Calculated properties

Calculations on the tetragonal (P42/nmc) phase of Hf0.5Zr0.5O2 doped with Y on 6.25% of cation sites, with 1.56% of the O sites vacant for charge compensation (film constrained in plane to the (111) net of the polar phase, biaxially strained by -1%, own lowest-energy orientation, alloy modeled by one Hf15Zr15Y2O63 SQS) with r2SCAN+rVV10 yield a mean Bader charge of Y of 2.26 e, a mean Bader charge of Hf of 2.73 e, a mean Bader charge of Zr of 2.69 e and a mean Bader charge of O of -1.36 e.